crystal	case	functional	remark	stable charge state in the p-type limit (E_F at the top of the 4H-SiC valence band) [e]	stable charge state at the CBM of 4H-SiC [e]
C vacancy near the interface of SiO2 on 4H-SiC(11-20)	6.8 Å into the 4H-SiC from interface 2, at a site bonded to 4 Si	HSE06 hybrid DFT	one site in one model; shallow levels aren't counted	2	-2